Calculations on the [1-12] step on the (110) surface of cubic copper (Cu) (Fm-3m) (unreconstructed, one layer high, from the vicinal (13 11 -1) surface with terraces 12.4 Å wide, for the Cu atom with 6 neighbours within 3.03 Å) with GGA-PBEsol yield a z − z_bulk (z along the outward normal of the vicinal surface) of -0.15 angstrom, an average bond length change relative to bulk of -2.9 % and an occupied d-band center relative to the Fermi level of -2.32 eV.
Calculations on a Zn atom (bonded to 4 O; to 5 O without the defect; 2.58 Å from the defect) at interstitial H (charge -1; as a hydroxyl; nearest metals Zn at 2.5 Å, Ga at 2.6 Å, Zn at 2.6 Å, Ga at 2.8 Å and In at 2.8 Å) in melt-quenched amorphous InGaZnO4 (quench rate 270 K/ps) with r²SCAN (remark: not checked against measurements; a learned potential made the glass; it may ionize in a larger cell; metals trap two of the electrons, and in HSE06 such forms are almost never as stable as charge +1; without the cell's charged background, about 0.2 eV higher per unit of positive charge; with the core hole its sign may differ) yield an initial-state ΔBE(Zn 1s) vs. the Zn mean in the defect-free film of 0.10 eV and a Zn 1s BE shift (initial state only, same atom, defective minus pristine) of 0.45 eV.
With LC-ωPBE-D3(BJ)/SMD//B3LYP-D4, we obtain for the cleavage of the Si–C bond in Si(OH)3-CH2SiH3 (model cluster for SiC or SiCO) by aqueous HF2⁻ (2 further explicit waters, etchant at 1 mol/L, associative path) (remark: this method missed its lab check; the change with temperature is unreliable) a base-10 logarithm of the per-bond Eyring rate in s⁻¹ at 80 °C and an etchant concentration of 1 mol L⁻¹ of -13.0.
With GGA-PBEsol, we obtain for a Cu_Ru center in ruthenium metal (Ru) (remark: this method missed its lab check) a lowest principal value of the force dipole tensor (positive when it dilates the crystal) of -3.0 eV, a second-largest principal component of the elastic dipole tensor (positive if the defect expands the lattice) of -3.0 eV and a maximum eigenvalue of the elastic dipole tensor P_ij (positive = expansive) of -2.0 eV.